Calculated properties

Within revPBE, a sheet of VSnS3Se in P21/m (1 layer) is found to have a mean density of states in a window of roughly ±0.2 eV centred on EF of 0.481 states/eV per atom, a spin polarization near the Fermi level of 58.84 % and a maximum local spin moment of 0.941 Bohr magnetons.
Within DFT-PBE, the (11-20) surface of PdTeSe in P3m1 (7.9 Å film) is found to have a specific surface energy of 0.6 J m⁻².
Within DFT (LDA), the PtIrSi2 (010) surface in P21/m (slab thickness = 7.1 Å) (remark: doubtful: it includes the strain energy of another functional's geometry) is found to have a specific surface energy of 2.4 J m⁻².
Within SevenNet-l3i5 (machine-learned potential), a neutral O monovacancy (V_O) in B1 cadmium monoxide (supercell of 32 atoms, under oxygen-rich conditions) is found to have a formation enthalpy of 2.9 eV.
Within DFT-PBEsol, Br substituting for S (site 4 of 5) in a sheet of W2MoS5Se (1 in 15) is found to have a total magnetization of the cell of 1 Bohr magnetons and a maximum local spin moment of 0.364 Bohr magnetons.
Within DFT-PBE, the rock-salt stannous selenide (001) surface in Fm-3m (slab thickness = 15.0 Å) (remark: doubtful: it includes the strain energy of another functional's geometry) is found to have a specific surface energy of 0.2 J m⁻².
Within revPBE, a sheet of GeCrTe3 is found to have a net magnetic moment μ of 0.6 μB per atom.
ditantalum pentoxide in Pmmn was studied in DFT (LDA) (remark: doubtful: it includes the strain energy of another functional's geometry), where its formation energy per atom equals -3.2 eV/atom. Experimentally, Ta2O5 (phase not stated) has a formation enthalpy of -489 kcal/mol, or -3.029 eV/atom (298 K).
Within DFT-PBEsol, BiNb2Ge2Sb in P4mm is found to have a lattice constant a of 3.734 Å, a unit cell dimension c of 8.275 Å, a D_calc of 9.523 g cm⁻³, a mean nearest-neighbour (NN) spacing of 2.754 Å and a mean Nb–neighbor distance (9 nearest neighbors) of 2.844 Å.
The (110) surface of TiVCN in P4/mmm (8.3 Å film) was studied in DFT-PBEsol, where its specific surface energy equals 1.5 J m⁻².
Within PET-OMAD-S+D3(BJ) (machine-learned potential), a free-standing 2D crystal of germanium monophosphide in C2/m (2 monolayers) is found to have an energy of cleavage of 0.9 J m⁻².
A neutral Cu monovacancy (V_Cu) in Cu2Mg in Fd-3m (24-site supercell) was studied in DFT (r2SCAN), where its avg. 1NN radial relaxation around the defect (+ outward, − inward) equals -0.041 Å and its maximum change in position of a host atom equals 0.041 Å.
The (11-20) surface of TaNbC2 in P-6m2 (3.7 Å film) was studied in DFT (r2SCAN) (remark: doubtful), where its work function equals 4.0 eV.
Within DFT-PBEsol, a neutral C-on-N antisite defect (C_N) in Nb2CN in Pmm2 (32-site supercell) is found to have a mean density of states in a window of roughly ±0.4 eV centred on EF of 0.541 states/eV per atom.
Within DFT (r2SCAN), the NiPtGe2 (110) surface in Pmc21 (slab thickness = 12.4 Å) is found to have a work function of 4.8 eV.
Within DFT-PBEsol, the ordered Cd0.5Zn0.5S (11-20) surface in R3m (slab thickness = 7.9 Å) is found to have a specific surface energy of 0.4 J m⁻².